DFT results

* HgCsBr3 in Pm-3m: PET-OMat-S (machine-learned potential) frequency of the highest optical mode at Γ in the computed cell 141.0 cm-1
* rock-salt lead monoselenide in Fm-3m: PET-OMAD-S (machine-learned potential) frequency of the highest optical mode at Γ in the computed cell 74.34 cm-1
* ordered ZnSe0.75S0.25 in P-43m: PBEsol frequency of the highest optical mode at Γ in the computed cell 286.7 cm-1, mixing enthalpy with respect to F-43m ZnSe and F-43m ZnS 7.270 meV per atom
* ordered Al0.25Ga0.75P in P-43m: GFN1-xTB (tight binding) frequency of the highest optical mode at Γ in the computed cell 361.9 cm-1, mixing enthalpy with respect to F-43m AlP and F-43m GaP -34.49 meV per atom